InAuSb2 in P3m1; r²SCAN; ΔH_f 0.02 eV per atom
orthorhombic W3TiSe6Te2 in Pmm2; PBE (remark: doubtful: it includes the strain energy of another functional's geometry); ΔH_f -0.47 eV per atom
tetragonal CrCo2 in I4/mmm; rSCAN (remark: doubtful: it includes the strain energy of another functional's geometry); ΔH_f 0.36 eV per atom
monoclinic NbSiO4 in P2; PBEsol; ΔH_f -2.51 eV per atom
sudburyite (palladium monoantimonide) in P63/mmc, initialized in the P63/mmc phase; r²SCAN; ΔH_f -0.44 eV per atom
HfSiC2 in R3m; r²SCAN (remark: doubtful: it includes the strain energy of another functional's geometry); ΔH_f -0.13 eV per atom
Mg7Mn in Fm-3m; r2SCAN+rVV10 (remark: not the ground state; doubtful: it includes the strain energy of another functional's geometry); ΔH_f 0.07 eV per atom
monoclinic Cd2Sn3O8 in C2/m; PBEsol; ΔH_f -1.55 eV per atom
vacancy-ordered double perovskite potassium hexabromostannate(IV) in Fm-3m; r²SCAN; ΔH_f -1.48 eV per atom [measured: K2SnBr6 (phase not stated): formation enthalpy -1218 kJ/mol (298 K)]
hexagonal Mg10ZnPb in P-62m; PBE; ΔH_f 0.00 eV per atom
trigonal CdZn3S3Se in P3m1; LDA (remark: doubtful: it includes the strain energy of another functional's geometry); ΔH_f -0.77 eV per atom
Al2PbSnO6 in P4/mmm; LDA (remark: doubtful: it includes the strain energy of another functional's geometry); ΔH_f -0.84 eV per atom